DFT results

cubic BAs [F-43m], Be on B's site next to interstitial H, charge 0, Cs symmetry, atom: the defect's H, with 1 Be and 1 As as neighbours by r²SCAN => highest local vibrational mode (LVM) frequency with only this atom allowed to move 1811 cm^-1, middle principal Einstein frequency of the atom with the rest of the lattice held fixed 1176 cm^-1, Einstein wavenumber along the softest principal axis (all other atoms fixed) 533 cm^-1
4H-SiC [P6_3mc], defect pair of a sulfur-for-carbon substitution and a vacant carbon site, 4H polytype, charge +1, Cs symmetry, atom: the defect's S, with 4 Si as neighbours by HSE06 at r2SCAN's lattice => highest local vibrational mode (LVM) frequency with only this atom allowed to move 422 cm^-1
monoclinic Ga2O3, defect pair of a beryllium-for-gallium substitution and a carbon-for-oxygen substitution, charge +1, at a 4-fold site of Ga, 4-fold site of Ga and a 3-fold site of O, C1 symmetry, atom: the defect's C, with 1 O, 1 Be and 1 Ga as neighbours by r²SCAN => highest local vibrational mode (LVM) frequency with only this atom allowed to move 1119 cm^-1, middle principal Einstein frequency of the atom with the rest of the lattice held fixed 790 cm^-1, Einstein wavenumber along the softest principal axis (all other atoms fixed) 467 cm^-1
bixbyite In2O3, defect pair of a molybdenum-for-indium substitution and a native oxygen interstitial, charge +1, C1 symmetry, atom: the defect's O, with 1 Mo, 2 In and 4 O as neighbours by r²SCAN => highest local vibrational mode (LVM) frequency with only this atom allowed to move 733 cm^-1, middle principal Einstein frequency of the atom with the rest of the lattice held fixed 484 cm^-1, Einstein wavenumber along the softest principal axis (all other atoms fixed) 279 cm^-1
GaN, defect pair of an oxygen-for-nitrogen substitution and fluorine in an interstitial position, charge 0, Cs symmetry, atom: the defect's F, with 3 Ga, 1 O and 2 N as neighbours by r²SCAN => highest local vibrational mode (LVM) frequency with only this atom allowed to move 498 cm^-1, middle principal Einstein frequency of the atom with the rest of the lattice held fixed 391 cm^-1, Einstein wavenumber along the softest principal axis (all other atoms fixed) 387 cm^-1
MgO, defect pair of a boron-for-magnesium substitution and a boron-for-magnesium substitution, charge +2, Ci symmetry, atom: the other of the defect's two B, with 3 O and 3 Mg as neighbours by r²SCAN => highest local vibrational mode (LVM) frequency with only this atom allowed to move 1057 cm^-1, middle principal Einstein frequency of the atom with the rest of the lattice held fixed 979 cm^-1, Einstein wavenumber along the softest principal axis (all other atoms fixed) 659 cm^-1
C [Fd-3m], defect pair of an oxygen substitutional and a tin substitutional, charge -1, C1 symmetry, atom: the defect's O, with 1 C and 1 Sn as neighbours by r²SCAN => highest local vibrational mode (LVM) frequency with only this atom allowed to move 1151 cm^-1, middle principal Einstein frequency of the atom with the rest of the lattice held fixed 754 cm^-1, Einstein wavenumber along the softest principal axis (all other atoms fixed) 433 cm^-1
ZnO, defect pair of a silver-for-zinc substitution and a nitrogen-for-oxygen substitution, charge +2, C1 but nearly Cs symmetry, atom: the defect's N, with 1 O, 1 Zn and 1 Ag as neighbours by r²SCAN => highest local vibrational mode (LVM) frequency with only this atom allowed to move 993 cm^-1, middle principal Einstein frequency of the atom with the rest of the lattice held fixed 482 cm^-1, Einstein wavenumber along the softest principal axis (all other atoms fixed) 186 cm^-1
BN [F-43m], native boron interstitial, charge 0, C2v symmetry, atom: the defect's B, with 1 N and 2 B as neighbours by r²SCAN => highest local vibrational mode (LVM) frequency with only this atom allowed to move 1395 cm^-1, middle principal Einstein frequency of the atom with the rest of the lattice held fixed 1028 cm^-1, Einstein wavenumber along the softest principal axis (all other atoms fixed) 524 cm^-1
rutile SnO2 [P42/mnm], N on O's site next to Nb on Sn's site, charge 0, Cs symmetry, atom: the defect's N, with 1 Nb and 2 Sn as neighbours by r²SCAN => highest local vibrational mode (LVM) frequency with only this atom allowed to move 828 cm^-1, middle principal Einstein frequency of the atom with the rest of the lattice held fixed 570 cm^-1, Einstein wavenumber along the softest principal axis (all other atoms fixed) 353 cm^-1
GaAs, defect pair of antisite arsenic on the gallium sublattice and hydrogen in an interstitial position, charge +1, C3v symmetry, atom: the defect's H, with 1 As as neighbours by r²SCAN => highest local vibrational mode (LVM) frequency with only this atom allowed to move 2095 cm^-1, middle principal Einstein frequency of the atom with the rest of the lattice held fixed 729 cm^-1, Einstein wavenumber along the softest principal axis (all other atoms fixed) 728 cm^-1
rutile GeO2, defect pair of a silicon-for-germanium substitution and hydrogen in an interstitial position, charge +1, Cs symmetry, atom: the defect's H, with 1 O as neighbours by r²SCAN => highest local vibrational mode (LVM) frequency with only this atom allowed to move 3235 cm^-1, middle principal Einstein frequency of the atom with the rest of the lattice held fixed 1234 cm^-1, Einstein wavenumber along the softest principal axis (all other atoms fixed) 912 cm^-1
HfZrO4 [Pc], defect pair of an aluminum-for-hafnium substitution and a silicon-for-hafnium substitution, polar orthorhombic phase, Hf and Zr in alternate (001) planes, charge -1, C1 symmetry, atom: the defect's Si, with 4 O as neighbours by r²SCAN => highest local vibrational mode (LVM) frequency with only this atom allowed to move 654 cm^-1, middle principal Einstein frequency of the atom with the rest of the lattice held fixed 628 cm^-1, Einstein wavenumber along the softest principal axis (all other atoms fixed) 553 cm^-1
AlN, defect pair of a carbon-for-nitrogen substitution and a titanium-for-aluminum substitution, charge -1, Cs symmetry, atom: the defect's C, with 3 Al and 1 Ti as neighbours by HSE06 at r2SCAN's lattice => highest local vibrational mode (LVM) frequency with only this atom allowed to move 771 cm^-1
2H-WSe2, defect pair of an oxygen-for-selenium substitution and a phosphorus-for-selenium substitution, 2H polytype, at the measured lattice, charge -1, C3v symmetry, atom: the defect's P, with 3 W and 1 O as neighbours by r²SCAN => highest local vibrational mode (LVM) frequency with only this atom allowed to move 398 cm^-1, middle principal Einstein frequency of the atom with the rest of the lattice held fixed 313 cm^-1, Einstein wavenumber along the softest principal axis (all other atoms fixed) 309 cm^-1
zinc-blende CdTe [F-43m], Cl on Te's site next to Na on Cd's site, charge 0, C3v symmetry, atom: the defect's Na, with 1 Cl and 3 Te as neighbours by r²SCAN (remark: the cell may be too small) => highest local vibrational mode (LVM) frequency with only this atom allowed to move 185 cm^-1, middle principal Einstein frequency of the atom with the rest of the lattice held fixed 146 cm^-1, Einstein wavenumber along the softest principal axis (all other atoms fixed) 145 cm^-1
GaP, defect pair of a nitrogen-for-phosphorus substitution and hydrogen in an interstitial position, charge +1, C3v symmetry, atom: the defect's H, with 1 N as neighbours by r²SCAN => highest local vibrational mode (LVM) frequency with only this atom allowed to move 3221 cm^-1, middle principal Einstein frequency of the atom with the rest of the lattice held fixed 822 cm^-1, Einstein wavenumber along the softest principal axis (all other atoms fixed) 821 cm^-1
InP, defect pair of antisite phosphorus on the indium sublattice and a vacant indium site, charge -1, Cs symmetry, atom: the defect's P, with 4 P as neighbours by r²SCAN (remark: further local modes may be missing) => highest local vibrational mode (LVM) frequency with only this atom allowed to move 337 cm^-1, middle principal Einstein frequency of the atom with the rest of the lattice held fixed 308 cm^-1, Einstein wavenumber along the softest principal axis (all other atoms fixed) 308 cm^-1
baddeleyite-type HfO2, defect pair of a sulfur-for-oxygen substitution and an yttrium-for-hafnium substitution, charge +3, at a 3-fold site of O, C1 symmetry, atom: the defect's S, with 3 O, 3 Hf and 1 Y as neighbours by r²SCAN (remark: the structure may be metastable in r2SCAN; may depend on the cell's size and k-points) => highest local vibrational mode (LVM) frequency with only this atom allowed to move 493 cm^-1, middle principal Einstein frequency of the atom with the rest of the lattice held fixed 412 cm^-1, Einstein wavenumber along the softest principal axis (all other atoms fixed) 317 cm^-1
zinc-blende SiGe, defect pair of a carbon-for-silicon substitution and a vacant silicon site, an ordered alloy, charge +1, Cs symmetry, atom: the defect's C, with 4 Ge as neighbours by r²SCAN (remark: the cell may be too small; may depend on the cell's size and k-points) => highest local vibrational mode (LVM) frequency with only this atom allowed to move 528 cm^-1, middle principal Einstein frequency of the atom with the rest of the lattice held fixed 511 cm^-1, Einstein wavenumber along the softest principal axis (all other atoms fixed) 469 cm^-1
sinoite (Si2N2O), defect pair of a fluorine-for-oxygen substitution and a vacant nitrogen site, charge -1, C1 symmetry, atom: the defect's F, with 1 Si as neighbours by HSE06 at r2SCAN's lattice => highest local vibrational mode (LVM) frequency with only this atom allowed to move 566 cm^-1
Si, defect pair of a sulfur substitutional and nickel in an interstitial position, charge +2, C1 symmetry, atom: the defect's S, with 1 Ni and 4 Si as neighbours by RPBE at r2SCAN's lattice => ωE (stiffest axis, all other atoms clamped, 64-site cell, 1 k-point) 321 cm^-1
ZrSiO4 [I41/amd], P on Si's site next to Y on Zr's site, charge 0, C2v symmetry, atom: the defect's P, with 4 O as neighbours by r²SCAN => highest local vibrational mode (LVM) frequency with only this atom allowed to move 801 cm^-1, middle principal Einstein frequency of the atom with the rest of the lattice held fixed 740 cm^-1, Einstein wavenumber along the softest principal axis (all other atoms fixed) 693 cm^-1
corundum (Al2O3), defect pair of a carbon-for-oxygen substitution and a silicon-for-aluminum substitution, charge +2, C1 symmetry, atom: the defect's C, with 1 O, 1 Si and 2 Al as neighbours by r²SCAN => highest local vibrational mode (LVM) frequency with only this atom allowed to move 847 cm^-1, middle principal Einstein frequency of the atom with the rest of the lattice held fixed 612 cm^-1, Einstein wavenumber along the softest principal axis (all other atoms fixed) 540 cm^-1
2H-MoS2 [P6_3/mmc], defect pair of a carbon-for-sulfur substitution and a carbon-for-sulfur substitution, 2H polytype, at the measured lattice, charge -1, D3h symmetry, atom: one of the defect's two C, with 1 C and 3 Mo as neighbours by r²SCAN => highest local vibrational mode (LVM) frequency with only this atom allowed to move 653 cm^-1, middle principal Einstein frequency of the atom with the rest of the lattice held fixed 650 cm^-1, Einstein wavenumber along the softest principal axis (all other atoms fixed) 583 cm^-1